Calculated properties

PBEsol predicts that orthorhombic beryllium cadmium selenide BeCdSe2 in Pna2_1 has a total (electronic + ionic) dielectric constant of 10. AM05 predicts that rhombohedral K3SbTe3 in R3m (remark: doubtful) has an average high-frequency dielectric constant of 5.580 and a directionally averaged long-wavelength refractive index of 2.362.